Simulation summary

| Formula | Symmetry | Case | Theory | Remark | Result |
|---|---|---|---|---|---|
| platinum silicide | Pnma | isolated 1.08 nm thick (010) slab, 6-layer slab at 300 K, current in the [001] direction | PBEsol + non-self-consistent spin-orbit coupling on rescaled r2SCAN geometries | not checked against measurements | ballistic conductance per unit width G/W 4.67 G₀/nm; Sharvin conductance per unit area 0.336 ×10¹⁵ S/m²; area-normalized ballistic conductance relative to bulk 0.861; conductivity relative to bulk at the same constant relaxation time 0.494 |
| β-silicon nitride | - | Re-on-Si substitution (ReSi), total magnetic moment 1 μB for q = -4 and 2 μB for q = -5, metastable configuration at q = -5 | r²SCAN | one charge is never the lowest (negative U); an unsure charge correction; one charge would lose its carrier to a band; this method missed its lab check | (-4/-5) level relative to the valence band maximum 5.16 eV; (-4/-5) level's depth below the conduction band minimum -0.18 eV |
| Si(001)-(2×1) with SB steps having rebonded edges and H passivation away from the reaction site | - | reaction GeH2(g) → GeH2* (addition to dangling bonds; the Ge atom bridges the two sites) at two neighbouring rebonded atoms at a step's foot (bare Si and bare Si), slab model with a 4.73 nm² lateral cell | r2SCAN+rVV10 | not checked against measurements; its electronic state is in doubt; one of the step's bonds has already formed | reactant adsorption energy (negative if bound) -2.23 eV |
| Si substituting for Ni at the coincidence interface of Si-terminated NiSi2(111) with Si-terminated 3C-SiC(111) | - | most stable site, one antisite atom per 1.13 nm², matched at 9:13 surface cells, rotated by 13.9°, SiC strained by 2.9% and 2.9% | r²SCAN | an idealized interface, with no sites tried inside the SiC | nearest-neighbour Si-Si distance of the antisite atom 2.38 Å; net Bader charge of the antisite Si -0.18 e; Hirshfeld spin moment of the Si antisite atom 0.00 μB; atomic volume of the Si antisite from Voronoi tessellation 14.2 Å^3 |
| titanium nitride | Fm-3m | Na diffusion via vacancies, substitutional on the Ti site, paired with V_Ti | optB86b-vdW on r2SCAN geometries | the same calculation in r2SCAN missed its lab check | activation energy of diffusion at a fixed vacancy concentration 3.83 eV |
| amorphous form of InGaZnO4 | - | O atom (bonded to 1 In, 1 Ga and 2 Zn; 3.92 Å from the defect) at an O vacancy holding one H (charge +1; as H on metal; the missing O was bonded to 1 In, 2 Ga and 1 Zn; nearest metals Zn at 2.0 Å, Ga at 2.2 Å, In at 2.3 Å, Zn at 3.3 Å and Ga at 3.4 Å) | r²SCAN | such values missed their lab check; a learned potential made the glass; includes a lasting rearrangement of the glass | ¹⁷O C_Q 2.02 MHz; asymmetry parameter of the nuclear quadrupole interaction 0.72 |
| interstitial oxygen in amorphous indium zinc oxide (In:Zn = 1:3) | - | at a site where it rests at charge 0 as a peroxide ion, with O bonded to Zn at 2.12 Å, In at 2.16 Å, and O bonded to Zn at 1.99 Å, Zn at 2.04 Å, Zn at 2.13 Å | HSE | a learned potential made the glass; not checked against measurements, and a related check on crystals missed; one site in one model | (0/-2) level relative to the valence band maximum 1.43 eV |
| H atom transfer from adsorbed CH3O to the Si-terminated (112) surface of tetragonal WSi2, leaving HCHO* | - | - | rev-vdW-DF2 | - | length of the breaking C-H bond in the transition state 2.00 Å; magnitude of the TS imaginary frequency with the slab atoms held fixed 580 cm⁻¹; Bader charge on the adsorbate in the transition state (net) -0.96 e; ZPE difference between transition state and initial state -0.19 eV |
| a-HfO2/a-SiO2 MIM structure (TiN(001) electrodes, added O dose of 1.7 × 10¹⁴ atoms/cm²) | - | O atom (bonded to 2 Hf at 1.95 to 1.96 Å with an angle of 156°; 2.7 Å from the defect's centre; 5.2 Å into the amorphous HfO2 from the electrode's outer plane) at an O vacancy (4.5 Å into the amorphous HfO2 from the electrode's outer plane) in a stack | r²SCAN | one small model of the interface; a lower structure may be missing | ground-state atoms-in-molecules (AIM) charge on O -1.30 e |
| (001) surface of Pca2_1 ZrO2 | - | polar axis c, bare, lowest termination found, mean of both sides, with O²⁻ added on the polarization's positive face and O²⁻ taken off on its negative one | r2SCAN+rVV10 | not checked against measurements | surface energy 2.13 J/m² |
| RuO4 adsorbed on bare InP(110) | - | coverage 0.68 per nm², intact | RPBE-D3//r2SCAN+rVV10 | the same calculation in r2SCAN+rVV10 missed its lab check; partly dissociated, with a bond stretched by over 18%; at best metastable, as a reacted form is lower in r2SCAN+rVV10 | adsorption energy, negative when adsorption is favourable -1.67 eV |
| CdTe | F-43m | slip by 1/6[11-2] on (111), in the glide set, with 10×10²⁰ free holes per cm³ | PBEsol on r2SCAN geometries | not checked against measurements | unstable stacking-fault energy, relaxed only along the normal 462 mJ/m²; GSFE at full slip (normal relaxation only) 12.5 mJ/m² |
| pseudomorphic W on 1L-MoS2 | - | 1 ML coverage | r2SCAN+rVV10 | - | surface work function 4.79 eV; d_min(first layer–S_sub) 2.33 Å; average Bader charge of the first-layer atoms 0.62 e; magnitude of the topmost atomic layer's Hirshfeld magnetic moment per atom (spin only) 0.00 μB; d-band center (εd) of the topmost layer relative to EF -0.35 eV |
| InP (F-43m) with 6.25% of the P atoms replaced by Se (1.2×10²¹ cm⁻³) | - | neutral dopant repeated periodically, cell clamped at the dopant-free r2SCAN+rVV10 lattice, SO coupling ignored | TASK on r2SCAN geometries | the same calculation in HSE06 missed its lab check | increase in the optical gap ΔEg,opt (undoped host, rigid bands, equal electron density) 0.973 eV; optical effective mass of the undoped host in the rigid-band approximation at the same electron concentration 0.311 m₀; unscreened plasma energy of the undoped host in the rigid-band approximation at the same electron concentration 2.33 eV |
| polar orthorhombic Hf0.5Zr0.5O2 whose cation sites are 6.25% Gd and 6.25% Ga, with 3.12% of the O sites vacant to compensate | - | cell and ions relaxed to zero stress, single Hf14Zr14Gd2Ga2O62 SQS cell | LDA | - | mean static k value at fixed strain 25.5; static dielectric constant for E ∥ a (long axis), clamped cell 20.0; static dielectric tensor component ε22 at constant strain 25.1; εcc(0) at fixed strain, c being the polar axis 31.5 |
| clean Ge(100)-p(2×2) with buckled dimers | - | surface Ge atom (bonded to 3 Ge, and to Ge of the adsorbate; 0.4 Å below the adsorbate-free surface's top heavy atom) beside reacted GeH4 (split into GeH3 (on Ge) and H (on Ge)), adsorbed at an areal density of 0.78/nm² | PBEsol ΔSCF on r2SCAN+rVV10 geometries | its lab check passed, but had no case like this; a 3p hole stands in for the 3d one; other products may be lower | Ge 3d5/2 BE (vs. E_vac of the adsorbate-free surface, one-point calibration to experiment) 34.01 eV; ΔBE(Ge 3d5/2) vs. the substrate peak 0.18 eV |